Computed values

With GAM, we obtain for Ba2ZnSeO6 [Fm-3m] a minimum optical phonon frequency ω_min at the Γ point (imaginary modes negative) of 75.83 cm-1. With SevenNet-0 (machine-learned potential), we obtain for TiNbC2 [R3m] a Hill shear modulus of 113.7 GPa, a Hill-averaged Young's modulus of 298.1 GPa, a C11 of 421.8 GPa, a C12 of 173.1 GPa, a C13 of 176.3 GPa and a C33 of 468.3 GPa. With PBEsol, we obtain for Cs2GeCl5Br [I4mm] (+1.6% uniaxial strain parallel to [110]) a volume of 31 Å3/atom. Calculations on MgScCuZn [F-43m] with SevenNet-l3i5 (machine-learned potential) (remark: without LO-TO splitting) yield a top zone-centre optical mode of 237 cm-1.